Calculated properties

1. PdLiF2 (R-3m, #166): r2SCAN magnetic moment 0.00 Bohr magnetons per atom
2. BaLi2GeO4 (P6_3cm, #185): r2SCAN magnetic moment 0.00 Bohr magnetons per atom
3. Cd2As3I (C2/c, #15): r2SCAN+rVV10 ρ_calc 6.00 g/cm^3, energy relative to competing phases -17 meV atom⁻¹, cohesive energy per atom 2.51 eV atom⁻¹
4. SrPdSn3 (I4mm): r2SCAN, for the best-conducting or the mean polarisation lowest plasmon energy (best-conducting or mean polarization) 12.40 eV